Computed values

Ag2Au3Zn8 in C2/m
functional: r2SCAN meta-GGA
worst-axis resistivity scaling figure of merit ρ0 × λ: 16.4 ×10⁻¹⁶ Ω m²

MgIr2B2 in Fddd
functional: r2SCAN meta-GGA
worst-axis resistivity scaling figure of merit ρ0 × λ: 202 ×10⁻¹⁶ Ω m²

MnNi3 in Pmmn
functional: r2SCAN meta-GGA
worst-axis resistivity scaling figure of merit ρ0 × λ: 10.5 ×10⁻¹⁶ Ω m²
transport spin polarization Pt: 65 %

YMnPdSi2 in I-4m2
functional: r2SCAN meta-GGA
worst-axis resistivity scaling figure of merit ρ0 × λ: 36.2 ×10⁻¹⁶ Ω m²

BaCu5ZnP2 in P4/mmm
functional: r2SCAN meta-GGA
worst-axis resistivity scaling figure of merit ρ0 × λ: 33.9 ×10⁻¹⁶ Ω m²

Y3As2S in P-3m1
functional: r2SCAN meta-GGA
worst-axis resistivity scaling figure of merit ρ0 × λ: 23.9 ×10⁻¹⁶ Ω m²

BaCuZnGa in R3m
functional: r2SCAN meta-GGA
worst-axis resistivity scaling figure of merit ρ0 × λ: 24.9 ×10⁻¹⁶ Ω m²

La3CoIn in P6_3/mmc
functional: r2SCAN meta-GGA
worst-axis resistivity scaling figure of merit ρ0 × λ: 31.5 ×10⁻¹⁶ Ω m²

Ca3Cu2In4 in C2/m
functional: r2SCAN meta-GGA
worst-axis resistivity scaling figure of merit ρ0 × λ: 36.3 ×10⁻¹⁶ Ω m²

NiPd2Zn in I4/mmm
functional: r2SCAN meta-GGA
worst-axis resistivity scaling figure of merit ρ0 × λ: 10.4 ×10⁻¹⁶ Ω m²
transport spin polarization Pt: 63 %

Ba2Zn4GeSi3 in P-4m2
functional: r2SCAN meta-GGA
worst-axis resistivity scaling figure of merit ρ0 × λ: 79.2 ×10⁻¹⁶ Ω m²

Sc4Ti2N3S3 in C2/c
functional: r2SCAN meta-GGA
worst-axis resistivity scaling figure of merit ρ0 × λ: 121 ×10⁻¹⁶ Ω m²

CsNaN4 in I4_1/amd
functional: r2SCAN meta-GGA
worst-axis resistivity scaling figure of merit ρ0 × λ: 131 ×10⁻¹⁶ Ω m²
transport spin polarization Pt: -7 %

ScGaAl in P63/mmc
functional: r2SCAN meta-GGA
worst-axis resistivity scaling figure of merit ρ0 × λ: 20.5 ×10⁻¹⁶ Ω m²

Ni8In2P in P4/mmm
functional: r2SCAN meta-GGA
worst-axis resistivity scaling figure of merit ρ0 × λ: 26.0 ×10⁻¹⁶ Ω m²
transport spin polarization Pt: 19 %

Y2Ir3Si5 in Ibam
functional: r2SCAN meta-GGA
worst-axis resistivity scaling figure of merit ρ0 × λ: 36.2 ×10⁻¹⁶ Ω m²

Mg6PdIn3 in P2_1/m
functional: r2SCAN meta-GGA
worst-axis resistivity scaling figure of merit ρ0 × λ: 17.8 ×10⁻¹⁶ Ω m²

Ba4InBi8 in Pmm2
functional: r2SCAN+rVV10
worst-axis resistivity scaling figure of merit ρ0 × λ: 127 ×10⁻¹⁶ Ω m²

Ti4Co5Ni in P4/mmm
functional: r2SCAN meta-GGA
worst-axis resistivity scaling figure of merit ρ0 × λ: 43.0 ×10⁻¹⁶ Ω m²
transport spin polarization Pt: 34 %

Sr2Pd in C2/m
functional: r2SCAN+rVV10
worst-axis resistivity scaling figure of merit ρ0 × λ: 41.1 ×10⁻¹⁶ Ω m²

Sc2InAl5 in Amm2
functional: r2SCAN meta-GGA
worst-axis resistivity scaling figure of merit ρ0 × λ: 14.2 ×10⁻¹⁶ Ω m²

Pd3Cu2Au4 in C2/m
functional: r2SCAN meta-GGA
worst-axis resistivity scaling figure of merit ρ0 × λ: 13.4 ×10⁻¹⁶ Ω m²

Ba2Pd6PtSb in C2/m
functional: r2SCAN meta-GGA
worst-axis resistivity scaling figure of merit ρ0 × λ: 32.0 ×10⁻¹⁶ Ω m²

SrCaIr2N2 in P-4m2
functional: r2SCAN meta-GGA
worst-axis resistivity scaling figure of merit ρ0 × λ: 171 ×10⁻¹⁶ Ω m²

LaRuIn5 in P4/mmm
functional: r2SCAN meta-GGA
worst-axis resistivity scaling figure of merit ρ0 × λ: 24.5 ×10⁻¹⁶ Ω m²

Zr2Co3CuAl2 in P3m1
functional: r2SCAN meta-GGA
worst-axis resistivity scaling figure of merit ρ0 × λ: 45.6 ×10⁻¹⁶ Ω m²

AlSnS2 in P3m1
functional: r2SCAN+rVV10
worst-axis resistivity scaling figure of merit ρ0 × λ: 162 ×10⁻¹⁶ Ω m²

ScIrGa4Al in P4/mmm
functional: r2SCAN meta-GGA
worst-axis resistivity scaling figure of merit ρ0 × λ: 20.6 ×10⁻¹⁶ Ω m²

LaYNiPd in Amm2
functional: r2SCAN meta-GGA
worst-axis resistivity scaling figure of merit ρ0 × λ: 21.0 ×10⁻¹⁶ Ω m²

BaSr2In3 in P4/mmm
functional: r2SCAN meta-GGA
worst-axis resistivity scaling figure of merit ρ0 × λ: 19.4 ×10⁻¹⁶ Ω m²

Y8RuCu2 in C2/m
functional: r2SCAN meta-GGA
worst-axis resistivity scaling figure of merit ρ0 × λ: 46.8 ×10⁻¹⁶ Ω m²
transport spin polarization Pt: 9 %

Ca2AlSn2 in C2/m
functional: r2SCAN meta-GGA
worst-axis resistivity scaling figure of merit ρ0 × λ: 54.0 ×10⁻¹⁶ Ω m²